Computed values

- NiCu3 (P-6m2), (11-20) surface plane, 3.7 Å thick: HSE06 hybrid DFT (remark: doubtful: it includes the strain energy of another functional's geometry) surface energy 1.41 J/m^2
- CrCoP (Pnma), (001) surface plane, 9.9 Å thick: PET-OMat-S (machine-learned potential) surface energy 2.24 J/m^2